Calculated properties

Sc2ZnSnN4 in Pm
functional: HSE12s
remark: doubtful
hole effective mass (harmonic mean over directions): 1.639 m_e

Li2Ti3TaO8 in P4332, No. 212
functional: PET-OMat-S (machine-learned potential)
volume: 11 Å3/atom

LuNbSe4 in C2/c, -0.5% biaxial strain in the (001) plane
functional: PET-OMat-S (machine-learned potential)
volume: 24 Å3/atom

TaNb2WC4 in R3m, No. 160, R3m ordering, 20% unlike pairs
functional: r²SCAN
volume: 11 Å3/atom

Na3NbSe2Te2 in Fmm2, No. 42
functional: r²SCAN
ΔE_f: -1.0 eV per atom

Mg2Sn2P3Sb in C2, No. 5
functional: r²SCAN
electron band mass: 0.15 m_e

K3SeF in Pm-3m, No. 221, same cell size and shape as K3TeF
functional: PBEsol
incompressibility: 16 GPa

ferroelectric orthorhombic hafnium dioxide
functional: mBJ
electron band mass: 2.40 m_e

LaPt2Zn3 in P6/mmm, No. 191
functional: PBEsol
volume: 18 Å3/atom

ScCuGa2 in Cmcm
functional: PET-MAD-S 1.6 (machine-learned potential)
volume: 16 Å3/atom

Ir2Cu4Al in C2/m, No. 12
functional: r²SCAN
DOS within ~0.2 eV of E_F: 0.342 states/eV per atom

FeCo3Pd in Imm2
functional: EAM (force field)
volume: 12 Å3/atom

Mg5Pd3 in Cmmm
functional: LDA
calculated bandgap energy: 0.0 eV

BaCuMnTe3 in P21/m, on the lattice of BaCuMnSe3
functional: HSE06
remark: doubtful: the run may have ended in a false, metastable or unconverged electronic or spin state
largest on-site spin moment: 2.407 Bohr magnetons

CaNi2GeSi in P4/nmm, No. 129
functional: MS1
volume: 16 Å3/atom

Co2CrGaO6 in R3, -1.6% biaxial strain in the (0001) plane
functional: PBEsol
photon energy at which the absorption coefficient reaches 10 μm⁻¹: 0.619 eV
optical reflectivity at a wavelength of 589 nm: 41.80 %
n at 589 nm: 2.190
optical extinction coefficient at a wavelength of 589 nm: 2.208
n at 193 nm: 1.745
optical extinction coefficient at a wavelength of 193 nm: 1.386

Pb3ZnSSe3 in Amm2, No. 38, under 2 GPa pressure
functional: HSE06
volume: 27 Å3/atom

PdNi2Si2 in I4/mmm, No. 139
functional: r²SCAN
volume: 13 Å3/atom

hexagonal-diamond Ge in P63/mmc, +4.5% biaxial strain in the (11-20) plane, other dimensions held
functional: LDA
calculated bandgap energy: 0.0 eV

Mn3FePd4 in P2/m, -1% biaxial strain in the (001) plane
functional: vdW-DF2
calculated bandgap energy: 0.0 eV

MnGa2Se4 (manganese selenogallate) in I-4, No. 82, +1% axial strain along [001] at fixed cross-section
functional: WC
magnetic moment: 0.7 μB per atom

BaIrGeO6 in P312, No. 149, biaxial ε_∥ = -1%, (0001) plane
functional: r²SCAN
volume: 15 Å3/atom

CO (carbon monoxide) in Pnma, No. 62, under 0.5 GPa pressure
functional: DD-r2SCANH
calculated smallest direct gap: 11.55 eV

CrFe5Al2 in I4/mmm, No. 139
functional: LDA
calculated bandgap energy: 0.0 eV

TaVPd in P4mm, No. 99, under 1.5 GPa pressure
functional: PET-OMat-S (machine-learned potential)
volume: 16 Å3/atom

C10H8I2N2Pt in C2/c, No. 15, under 1 GPa pressure
functional: DD-r2SCANH
calculated bandgap energy: 3.3 eV

Nb7Si in I4/mmm, No. 139
functional: PBEsol
ΔE_f: -0.1 eV per atom

Mn6Al5Ge in Cmmm
functional: PET-OMat-S (machine-learned potential)
volume: 13 Å3/atom

Sc5Ni in C2/m, No. 12, under 2 GPa pressure
functional: LDA
DOS within ~0.2 eV of E_F: 1.379 states/eV per atom

Rh5TlAl4 in P4/mmm
functional: PET-OMat-S (machine-learned potential)
volume: 14 Å3/atom

D019 WCo3 in P63/mmc, No. 194, biaxial ε_∥ = +2.4%, (0001) plane
functional: MS-PBEl
magnetic moment: 0.3 μB per atom

Mo2Pt2Se7Te in P3m1
functional: rev-vdW-DF2
theoretical density: 8.001 g cm⁻³
mean NN distance: 2.564 angstrom
cell length a: 3.594 angstrom
length of lattice vector c: 23.42 angstrom
average nearest-neighbor distance at the 6-coordinate Mo site: 2.595 angstrom